Simulation summary

Task: estimate the r2SCAN result for Y6In2BO (space group Fm-3m).
Answer: volume-normalised absorption cross-section of a small spherical particle in water over 400–700 nm 16 μm²/μm³ and volume-normalised absorption cross-section of a small spherical particle in water over 700–1350 nm 4.4 μm²/μm³

Task: estimate the r2SCAN result for HfNbB2 (space group Amm2).
Answer: volume-normalised absorption cross-section of a small spherical particle in water over 400–700 nm 14 μm²/μm³ and volume-normalised absorption cross-section of a small spherical particle in water over 700–1350 nm 4.6 μm²/μm³

Q: What does r2SCAN give for ZrPdPt4 (space group C2/m)?
A: The volume-normalised absorption cross-section of a small spherical particle in water over 400–700 nm is 15 μm²/μm³ and the volume-normalised absorption cross-section of a small spherical particle in water over 700–1350 nm is 3.4 μm²/μm³.

Q: What does r2SCAN give for Y2Pt9Sb (space group P4/mmm)?
A: The volume-normalised absorption cross-section of a small spherical particle in water over 400–700 nm is 9.3 μm²/μm³ and the volume-normalised absorption cross-section of a small spherical particle in water over 700–1350 nm is 3.9 μm²/μm³.